Calculated properties

crystal  space group  method  formation energy from the elements [eV per atom]
defect pyrochlore TaCsTeO6  No. 74  hybrid DFT (HSE06)  -2.0
KBiSe2  R-3m  r2SCAN+rVV10  -0.9
MgAl2SiC3  P63mc  DFT (r2SCAN)  -0.1
MgBi4S7  No. 8  r2SCAN+rVV10  -0.6